Simulation summary

When an O vacancy in the interfacial region of orthorhombic Hf0.5Zr0.5O2(100) on amorphous SiO2 (distance from interface 2 into o-Hf0.5Zr0.5O2: 5.7 Å, site bonded to 2 hafnium and 1 zirconium atoms) is calculated with r2SCAN (remark: one site in one model; a metastable level in HSE06; the defect moves or rebonds away from this site; a nearby site is lower; a lower state of another sort isn't counted; the same calculation in HSE06 missed its lab check), the transition level above valence band of orthorhombic Hf0.5Zr0.5O2 (+2/+1) is 4.40 eV.